Simulation summary

Task: estimate the r2SCAN result for Ag2GaBSe4 in I-4 (temperature: 300, carriers: electrons, doping: 19).
Answer: longitudinal modulus, as AMSET was given it 86 GPa